Computed values

adsorbed layer of oxygen atoms on the Si termination of hexagonal-phase MoSi$_{2}$(10-11), surface cell area 1.07 nm² by rev-vdW-DF2 (remark: not checked against measurements; the surface itself rearranges; may be far too high, as forms that rebuild the surface were set aside) -> adsorbate formation energy averaged over the layer, 23.4 nm⁻², with the chemical potential set by O$_{2}$(g) -3.53 eV
adlayer of MoCp on Mo(111), surface cell area 1.55 nm² by rev-vdW-DF2 (remark: not checked against measurements; at best metastable in rev-vdW-DF2; a forced packing, past saturation) -> average formation energy per adsorbate with respect to solid Mo, CH$_{4}$ gas and H$_{2}$ gas, 5.8 adsorbates/nm² 5.68 eV
adlayer of RhCp on Rh(111), surface cell area 1.57 nm² by RPBE//rev-vdW-DF2 (remark: not checked against measurements; lies above a mixture of thinner and denser layers in rev-vdW-DF2) -> average formation energy per adsorbate with respect to solid Rh, CH$_{4}$ gas and H$_{2}$ gas, 1.3 adsorbates/nm² 6.42 eV, average formation energy per adsorbate with respect to solid Rh, CH$_{4}$ gas and H$_{2}$ gas, 5.1 adsorbates/nm² 7.63 eV
(CH$_{3}$)$_{3}$CN adlayer on the Si-terminated WSi$_{2}$(112) surface (tetragonal phase), surface cell area 1.66 nm² by optB88-vdW//rev-vdW-DF2 (remark: not checked against measurements; the surface itself rearranges; a forced packing, past saturation) -> E$_{f}$/adsorbate (mean) at 4.8 per nm², gas references CH$_{4}$, NH$_{3}$ and H$_{2}$ 2.92 eV
acetylacetonate adsorbates on ruthenium (0001), 1.02 nm² cell, acac: acetylacetonate by optB88-vdW//rev-vdW-DF2 (remark: not checked against measurements; a forced packing, past saturation) -> E$_{f}$/adsorbate (mean) at 5.9 per nm², gas references CH$_{4}$, H$_{2}$O and H$_{2}$ 5.16 eV
adsorbed NH on the Ni-terminated (100) surface of δ-Ni$_{2}$Si (axis setting b < a < c), surface cell area 1.05 nm² by RPBE//rev-vdW-DF2 (remark: not checked against measurements; the surface itself rearranges) -> ΔE$_{f}$ per adsorbate at 11.5 nm^-2 vs. NH$_{3}$(g) and H$_{2}$(g), mean 0.91 eV, ΔE$_{f}$ per adsorbate at 13.4 nm^-2 vs. NH$_{3}$(g) and H$_{2}$(g), mean 1.08 eV
atomic N adlayer on the Si/Ti-terminated C54-TiSi$_{2}$(131) surface (a < b < c), surface cell area 1.11 nm² by optB88-vdW//rev-vdW-DF2 (remark: not checked against measurements; the surface itself rearranges; lies above a mixture of thinner and denser layers in rev-vdW-DF2; may be far too high, as forms that rebuild the surface were set aside) -> adsorbate formation energy averaged over the layer, 15.4 nm⁻², with the chemical potential set by N$_{2}$(g) -1.22 eV
adlayer of SiCl on the Si-terminated (111) surface of CoSi$_{2}$, surface cell area 1.12 nm² by optB88-vdW//rev-vdW-DF2 (remark: not checked against measurements; lies above a mixture of thinner and denser layers in rev-vdW-DF2) -> E$_{f}$/adsorbate (mean) at 3.6 per nm², gas references SiH$_{4}$, HCl and H$_{2}$ -1.47 eV, E$_{f}$/adsorbate (mean) at 9.0 per nm², gas references SiH$_{4}$, HCl and H$_{2}$ -1.23 eV